{"formula": "C1 Hf1 In1 Nb1", "sg": "P3̄m1", "xc": "DFT (PBEsol)", "D(E) averaged from about 0.2 eV below to about 0.2 eV above EF [states/eV per atom]": 0.293, "arithmetic mean of the Voigt and Reuss shear moduli [GPa]": 105.6, "Young's modulus (Voigt–Reuss–Hill average) [GPa]": 258.5, "second-order elastic constant C11 [GPa]": 307.7, "second-order elastic constant C12 [GPa]": 79.43, "second-order elastic constant C13 [GPa]": 89.50}
{"formula": "β-lutetium disilicate", "case": "tantalum substituting for lutetium, Ta doping level: 25%", "xc": "DFT-LDA", "net spin magnetization integrated over the cell [Bohr magnetons]": 2, "largest local magnetic moment (spin contribution) [Bohr magnetons]": 1.286}
{"formula": "Al1 Pd2", "sg": "I4/mmm", "xc": "r2SCAN+rVV10", "theoretical Eg [eV]": 0.00}
{"formula": "Fe1 Ir2 Rh1", "sg": "Pmm2", "xc": "DFT (PBEsol)", "remark": "not the ground state", "mean atomic volume [Å³ per atom]": 13.2}
{"formula": "LaInO₃ (lanthanum indium oxide)", "sg": "P2₁/m", "case": "neutral oxygen vacancy (site 1 of 3), simulation box of 30 atoms", "xc": "HSE06 hybrid DFT", "theoretical largest energy gap near the Fermi level [eV]": 2.635, "theoretical occupied-unoccupied gap [eV]": 2.635}
{"formula": "Fe1 Pd1 Si2 Y1 (100) surface", "sg": "I4̄m2", "case": "film thickness 5.9 Å", "xc": "HSE06 hybrid DFT", "electron spin polarization in an energy window around EF [%]": 16.41, "largest local magnetic moment (spin contribution) [Bohr magnetons]": 2.953}
{"formula": "Co3 Ru1 Sc4", "sg": "P4/mmm", "case": "tantalum substituting for scandium (next to 8 Co), substituted fraction x = 1/16", "xc": "MACE-MPA-0 (machine-learned potential)", "ΔE_sub [eV]": 0.08}
{"formula": "Ag2 Au8 Sc1", "sg": "C2/m", "xc": "DFT (PBEsol)", "lowest zone-center optical phonon frequency (negative if imaginary) [cm-1]": 59.93}